Formula & Symmetry & Theory & Result \\
\hline
Pt$_4$Cu$_3$Ga & I4/mmm, No. 139 & DFT (r2SCAN) & imaginary part of the dielectric constant due to interband transitions at 3 eV 14; imaginary part of the dielectric constant due to interband transitions at 5 eV 5.5 \\
PdSe & P63/mmc & DFT (r2SCAN) & minimum palladium–selenium bond distance d$_{min}$ 2.64 Å \\